Simulation summary

Within SevenNet-l3i5 (machine-learned potential), tetragonal Ba4 Hf3 O12 Pb1 in P4/mmm, no. 123 is found to have a V/N of 15 Å3/atom.